Calculated properties

a WN(10-10) (P-6m2)/RbH(100) (Fm-3m) stack was studied in r2SCAN+rVV10 (remark: this method failed a lab check: work of separation), where its ideal work of separation (W_sep) equals 0.366 J m⁻².